ωB97M-V//ωB97X-D3(BJ) run on gas-phase abstraction reaction of MoCl4 with CH3 to give MoCl3 and CH3Cl (remark: this method missed its lab check on transition metals' reaction enthalpies) finished: reaction enthalpy ΔHr (298 K) = -34.2 kJ mol⁻¹, ΔrG(100 °C, 1 bar) = -38.6 kJ mol⁻¹, ΔrG(200 °C, 1 bar) = -39.5 kJ mol⁻¹, ΔrG(300 °C, 1 bar) = -40.2 kJ mol⁻¹, ΔrG(400 °C, 1 bar) = -40.7 kJ mol⁻¹
r2SCAN+rVV10 run on F-covered α-cristobalite SiO2(101), 4.9 F per nm², etch step (*O)3SiF + F(g) → (*O)2SiF2 + *O• (F• breaking the Si-O back bond, from the Si side), simulation cell with a 1.63 nm² cross-section parallel to the surface finished: Si-F separation at the saddle point (bond formed in the reaction) = 2.15 angstrom, Si-O separation at the saddle point (bond broken in the reaction) = 1.64 angstrom, lower bound on the magnitude of the transition-state imaginary frequency = 137 cm⁻¹
harmonic transition-state theory on r2SCAN+rVV10//rev-vdW-DF2 run on the reaction CH2CH* → C2H2* + H* on Si-terminated CoSi2(111) (remark: the same calculation in rev-vdW-DF2 missed its lab check on barriers) finished: log10 k_fwd (s⁻¹) at 200 °C = 4.1, log10 k_fwd (s⁻¹) at 300 °C = 5.7, log10 k_fwd (s⁻¹) at 400 °C = 6.8, 300 °C reverse rate constant per site at unit coverages, log10(k/s⁻¹) = 3.5
rev-vdW-DF2 run on cluster of 3 Ag atoms on a 1L h-BN sheet, minimum-energy configuration found, non-reacted with the surface (remark: the same calculation in r2SCAN+rVV10 missed its lab check) finished: −E_form per atom of the adsorbed cluster, relative to isolated adatoms (positive = stable) = 0.90 eV, detachment energy of one atom to an isolated adatom = 0.86 eV, energy per atom relative to the bulk metal = 1.68 eV, cohesive energy per atom of the adsorbed cluster, including its bonding to the surface, vs. free atoms (positive = bound) = 1.09 eV
HSE06 hybrid DFT run on monoclinic (P21/c) HfO2 with Gd on 12.5% of the cation sites, Si on 6.25% of the cation sites and compensating vacancies on 3.12% of the O sites, stress-free, one quasi-random Hf26Gd4Si2O62 cell (remark: not checked against measurements; 4f levels left out) finished: calculated band-gap energy (counting any defect levels) = 5.38 eV
r2SCAN meta-GGA run on amorphous phase of In-Ga-Zn-O with 2:1:3 cation stoichiometry, In atom (bonded to 6 O at 2.03 to 2.37 Å), quenched structure 2, no defects (remark: such values missed their lab check, which had only other elements; a learned potential made the glass) finished: ¹¹⁵In NQCC (C_Q) = -308 MHz, ηQ = 0.42
PBE0-D3(BJ)//ωB97X-D3(BJ) run on gas-phase ion-pair formation e⁻ + TaCl2(NMe2) → TaCl2⁻ + NMe2⁺ + e⁻ (remark: not checked against measurements; a ground state's spin is unsure; the ion is taken intact, though it has a lower isomer) finished: reaction threshold energy from thermochemistry at 0 K = 11.22 eV
B2GP-PLYP-D3(BJ)//ωB97X-D3(BJ) run on gas-phase dissociative ionization e⁻ + SH(NMe2) → S(NMe2)⁺ + H + 2 e⁻ (remark: not checked against measurements) finished: reaction threshold energy from thermochemistry at 0 K = 10.50 eV